N12 gives Zn₂PdCu₃Ca (space group #42) a calculated energy band gap of 0.00 eV. r2SCAN predicts that the neutral V_Te defect (site 3 of 4) in ordered Cd₀.₁₂₅Zn₀.₈₇₅Se₀.₂₅Te₀.₇₅ (space group #25) (32 atoms per supercell, pure elements as reference) has an E_form of 3.02 eV.